According to WC, neutral V$_{\mathrm{K}}$ in cubic Sn$_{2}$K$_{2}$O$_{3}$ (relative to the pure elements, supercell of 28 atoms) (remark: doubtful: it includes the strain energy of another functional's geometry) has an energy of formation of 3.0 eV.

According to DFT-LDA, a neutral Te-on-Se antisite (site 3 of 3) in Hf4Se3Te5 in P3m1 (36-atom cell, from the pure elements) (remark: doubtful: it includes the strain energy of another functional's geometry) has an energy of formation of 0.8 eV.